r2SCAN+SOC run on As₃CaFe₄ (space group Pnma, #62) finished: magnetic anisotropy constant K = 0.030 MJ/m³, E_MCA = 0.0062 meV per magnetic atom
r2SCAN+SOC run on MnS₄V (space group C2/m, #12) finished: magnetic anisotropy constant K = 0.023 MJ/m³, E_MCA = 0.0077 meV per magnetic atom, μ₀H_K = 0.13 T, magnetic hardness parameter κ = 0.39, theoretical (BH)_max = 32 kJ/m³
r2SCAN+SOC run on Fe₃NaO₅ (space group Pnnm, #58) finished: magnetic anisotropy constant K = 0.40 MJ/m³, E_MCA = 0.080 meV per magnetic atom
r2SCAN+SOC run on CrNi14As (space group P4/mmm) finished: magnetic anisotropy constant K = 0.11 MJ/m³, E_MCA = 0.0095 meV per magnetic atom, μ₀H_K = 0.88 T